Calculated properties

r2SCAN+rVV10 predicts that Rb<sub>2</sub>CuAuS<sub>2</sub> (C2/m) has a linear pressure coefficient of E<sub>g</sub> of -61.7 meV/GPa, a computed band-gap deformation potential dE_g/d ln V of 1.11 eV, a computed volume deformation potential of the minimum direct band gap of 1.12 eV and a bulk modulus of 18.0 GPa. r2SCAN gives Ca<sub>2</sub>HfS<sub>4</sub> (Pbam) a linear pressure coefficient of E<sub>g</sub> of -44.4 meV/GPa, a computed band-gap deformation potential dE_g/d ln V of 2.80 eV, a computed volume deformation potential of the minimum direct band gap of 2.80 eV and a bulk modulus of 63.1 GPa. r2SCAN+rVV10 gives Sr<sub>3</sub>GeS<sub>4</sub> (Pmm2) a linear pressure coefficient of E<sub>g</sub> of -29.3 meV/GPa, a computed band-gap deformation potential dE_g/d ln V of 1.54 eV, a computed volume deformation potential of the minimum direct band gap of 1.87 eV and a bulk modulus of 52.4 GPa. r2SCAN+rVV10 gives Cs<sub>4</sub>Th<sub>2</sub>(P<sub>2</sub>S<sub>6</sub>)<sub>3</sub> (P-1) a linear pressure coefficient of E<sub>g</sub> of 25.1 meV/GPa, a computed band-gap deformation potential dE_g/d ln V of -0.48 eV, a computed volume deformation potential of the minimum direct band gap of -0.19 eV and a bulk modulus of 19.0 GPa. r2SCAN+rVV10 predicts that (C6H8N2)(C6Br2F4) (P-1) has a linear pressure coefficient of E<sub>g</sub> of -86.8 meV/GPa, a computed band-gap deformation potential dE_g/d ln V of 1.11 eV, a computed volume deformation potential of the minimum direct band gap of 0.51 eV and a bulk modulus of 12.8 GPa. r2SCAN+rVV10 gives BaLaAgTeSe<sub>2</sub> (Cmcm) a linear pressure coefficient of E<sub>g</sub> of 4.8 meV/GPa, a computed band-gap deformation potential dE_g/d ln V of -0.17 eV, a computed volume deformation potential of the minimum direct band gap of -0.82 eV and a bulk modulus of 35.5 GPa. r2SCAN gives YAgF<sub>4</sub> (P4/mmm) a linear pressure coefficient of E<sub>g</sub> of -1.0 meV/GPa, a computed band-gap deformation potential dE_g/d ln V of 0.09 eV, a computed volume deformation potential of the minimum direct band gap of 0.21 eV and a bulk modulus of 87.0 GPa. r2SCAN gives Ge(SeO<sub>3</sub>)<sub>2</sub> (Pa-3) a linear pressure coefficient of E<sub>g</sub> of 116 meV/GPa, a computed band-gap deformation potential dE_g/d ln V of -7.31 eV, a computed volume deformation potential of the minimum direct band gap of -6.79 eV and a bulk modulus of 62.9 GPa. r2SCAN+rVV10 gives BaCuCmTe<sub>3</sub> (Cmcm) a linear pressure coefficient of E<sub>g</sub> of -57.1 meV/GPa, a computed band-gap deformation potential dE_g/d ln V of 2.28 eV, a computed volume deformation potential of the minimum direct band gap of 1.06 eV, a logarithmic volume derivative of the magnetic moment of 0.02 and a bulk modulus of 40.0 GPa. r2SCAN predicts that CuSeO<sub>4</sub> (C222<sub>1</sub>) has a linear pressure coefficient of E<sub>g</sub> of 47.0 meV/GPa, a computed band-gap deformation potential dE_g/d ln V of -1.19 eV, a computed volume deformation potential of the minimum direct band gap of -1.64 eV, a logarithmic volume derivative of the magnetic moment of 0.00 and a bulk modulus of 25.3 GPa. r2SCAN+rVV10 gives C<sub>14</sub>H<sub>6</sub>Cl<sub>2</sub>CuN<sub>2</sub>O<sub>8</sub> (P-1) a linear pressure coefficient of E<sub>g</sub> of -62.4 meV/GPa, a computed band-gap deformation potential dE_g/d ln V of 0.88 eV, a computed volume deformation potential of the minimum direct band gap of 0.85 eV and a bulk modulus of 14.1 GPa. r2SCAN+rVV10 gives AgScTe2 (P-3m1) a linear pressure coefficient of E<sub>g</sub> of -56.1 meV/GPa, a computed band-gap deformation potential dE_g/d ln V of 3.36 eV, a computed volume deformation potential of the minimum direct band gap of 1.63 eV and a bulk modulus of 59.9 GPa.